[LAK] ordered Ge0.8Sn0.1Si0.1 (Cm) (remark: doubtful): mean electron mass = 0.15 m_e
[DFT (PBEsol)] LaCoC (P21/c), (010) surface, 9.3 Å film: surface energy = 1.57 J/m2
[DFT (r2SCAN)] La2AgCu (Pmn21), (100) surface, 4.7 Å film: density of states within about 0.2 eV of the Fermi level = 1.135 states/eV per atom
[DFT (PBEsol)] HgZn2SSe2 (Cm): calculated smallest direct gap = 0.415 eV